## AlMn in C2/m, #12
r2SCAN meta-GGA results
largest atomic magnetic moment: 3.29 μB
magnetic polarization J: 0.00 T
abs(P(E$_{F}$)): 0.00 %
min(E$_{non}$-FM) − E$_{FM}$: -44 meV per magnetic atom
experiment: AlMn (L1_0, P4/mmm): saturation magnetisation = 0.704 T (298 K); AlMn (τ, P4/mmm): ordered moment = 1.94 μB (for Mn)

## MoNaAs in P2$_{1}$/m, #11
r2SCAN+rVV10 results
formation enthalpy: -0.37 eV atom⁻¹